Computed values

[r2SCAN+rVV10] Tl2U3Se6 in C2/m: E_form = -1.3 eV per atom
[r2SCAN meta-GGA] La2CoN3 in Immm: E_form = -1.1 eV per atom
[r2SCAN meta-GGA] Sc4GeCAs in I4mm: E_form = -1.0 eV per atom
[r2SCAN meta-GGA] IrInSn in F-43m: E_form = -0.3 eV per atom
[r2SCAN+U] Li2UNbO6 in P21/c: E_form = -3.0 eV per atom
[r2SCAN+U] BiNi2ScO6 in R3: E_form = -1.8 eV per atom
[r2SCAN meta-GGA] La2Co in C2/m: E_form = 0.0 eV per atom
[r2SCAN meta-GGA] EuSbBS4 in Pnma: E_form = -1.0 eV per atom
[r2SCAN+rVV10] SrLa3Sb3 in P213: E_form = -1.3 eV per atom
[r2SCAN meta-GGA] Ti4Au2In5 in P2/m: E_form = -0.3 eV per atom
[r2SCAN+rVV10] La4As2P in Cmcm: E_form = -1.5 eV per atom
[r2SCAN meta-GGA] Li3Y2AlS6 in C2/m: E_form = -1.8 eV per atom
[r2SCAN meta-GGA] MgMnPdAu in F-43m: E_form = -0.5 eV per atom
[r2SCAN meta-GGA] MnPd3 in Fm-3m: E_form = -0.3 eV per atom
[r2SCAN meta-GGA] Mg2NbPt3 in P4/mmm: E_form = -0.8 eV per atom
[r2SCAN meta-GGA] MgTa2Pt9 in P4/mmm: E_form = -0.8 eV per atom
[r2SCAN meta-GGA] In2Ti3Se6 in P-1: E_form = -1.1 eV per atom
[r2SCAN+rVV10] Mg(BC4N4)2·6H2O in P-1: E_form = -0.5 eV per atom
[r2SCAN meta-GGA] GaSn2 in R-3m: E_form = 0.1 eV per atom
[r2SCAN+U+rVV10] Cs2WBr4F2 in C2/m: E_form = -1.9 eV per atom
[r2SCAN meta-GGA] Mg2Pd5Bi in Pbam: E_form = -0.5 eV per atom
[r2SCAN meta-GGA] LuRhZn4 in F-43m: E_form = -0.5 eV per atom
[r2SCAN+rVV10] C18H11BrN3O4Re in P-1: E_form = -0.2 eV per atom
[r2SCAN meta-GGA] Ba4AuO in I41/a: E_form = -1.1 eV per atom
[r2SCAN+U+rVV10] cesium tetrachlorochromate(II) (Cs2CrCl4) in Cmce: E_form = -2.0 eV per atom
[r2SCAN+rVV10] Tl3YNp2Se6 in C2/m: E_form = -1.4 eV per atom
[r2SCAN+rVV10] LaScAs in P4/nmm: E_form = -1.2 eV per atom
[r2SCAN+rVV10] Rb2NpCl6 in Fm-3m: E_form = -2.3 eV per atom
[r2SCAN+rVV10] CsNaO in P4/nmm: E_form = -1.3 eV per atom
[r2SCAN meta-GGA] La5Rh15B4 in P4/mmm: E_form = -0.7 eV per atom
[r2SCAN meta-GGA] La2PdGe in P21/m: E_form = -0.9 eV per atom
[r2SCAN+rVV10] KNaIrBr6 in P312: E_form = -0.9 eV per atom